Computed values

## monoclinic Hf5TiN5 (hafnium titanium nitride) (C2/m, no. 12), (100) surface plane, 4.7 Å thick
optB88-vdW results
work function Φ: 3.61 eV

## cubic Cs2NaTlF6 (cesium sodium thallium fluoride) (Fm-3m, no. 225), point defect O_F, doped with 4.17% oxygen
HSE06 hybrid DFT results
computed energy of the lowest unoccupied state relative to the highest occupied state: 3.718 eV
total magnetic moment per cell: 1 Bohr magnetons
largest local magnetic moment (spin contribution): 0.771 Bohr magnetons

## tetragonal ordered Ba1.5Sr1.5LaIn4 (I4/mmm, no. 139)
r2SCAN meta-GGA results
density of states within about 0.4 eV of the Fermi energy: 0.601 states/eV per atom

## O3RbU (Pm-3m), K incorporated on the Rb sublattice, substitution level 1/8
Hartree-Fock results
remark: doubtful
computed largest spacing between adjacent energy levels near the Fermi level: 13.78 eV

## rhombohedral Ag4Co3IrTe8 (silver cobalt iridium telluride) (R-3m, no. 166)
MACE-MPA-0 (machine-learned potential) results
V/N: 25.6 Å³/atom

## monoclinic Pb3SnSSe3(010) surface (Cm, no. 8), 8.5 Å thick
HSE06 hybrid DFT results
average nearest-neighbor distance: 2.756 angstrom
film thickness measured between the outermost atomic centers: 6.688 angstrom
closest atom–atom distance: 2.578 angstrom

## VMo (Pm-3m), (110) surface, 8.6 Å film
HSE06 hybrid DFT results
work function Φ: 4.69 eV

## rhombohedral InGeTe3 (R-3, no. 148)
TM results
remark: doubtful: it includes the strain energy of another functional's geometry
enthalpy of formation: -0.22 eV/atom